Task: estimate the hybrid DFT (HSE06) result for the (01-12) surface of Ba4ZrO6 in R-3c (ending in half a plane of Ba over O, from the bulk band edges).
Answer: electron affinity -1.37 eV